Computed values

## hydroxyl-covered (0001) face of alpha-Al2O3 bearing 15.3 bridged OH groups per square nanometre, C atom (in C4H13AlNO; bonded to 3 H and C) of the adsorbed product of the step O-AlH2(NEtMe2)* + H2O → O-AlH(OH)(NEtMe2)* + H2 (earlier: AlH3(NEtMe2) binds at O-H and loses H as H2), θ = 0.73 nm⁻²
HSE06 ΔSCF on r2SCAN+rVV10 geometries results
remark: not checked against measurements; the product may have lower forms
core-level C 1s binding-energy shift (relative to C bonded to 3 H and C in gaseous AlH3(NEtMe2)): -1.84 eV

## Ge4Se3S in P-1, Rh on Ge's site, an ordered alloy, on the 2i site with 1 S + 2 Se neighbours at a mean 2.53 Å
r2SCAN+rVV10 with HSE06 band edges results
remark: less sure for a partly filled d or f shell; a lower state may be missing; a charge may not be stable
(−/2−) defect level above the top of the valence band: 0.98 eV
(−/2−) defect level below the bottom of the conduction band: 0.47 eV

## Cp–SiCl2 bond breaking, cyclo[CH(SiCl2)CHCHCHCH]* → (Cp)* + SiCl2*, on Mo/Si-terminated tetragonal MoSi2 (110)
RPBE//rev-vdW-DF2 results
remark: not checked against measurements
reaction energy with each species adsorbed separately: 0.41 eV

## gas-phase dissociative ionization e⁻ + InMe(OSiMe3) → InMe + OSiMe3⁺ (rearranged) + 2 e⁻
CCSD(T)//ωB97X-D3(BJ) results
remark: not checked against measurements
0 K thermochemical threshold energy: 8.74 eV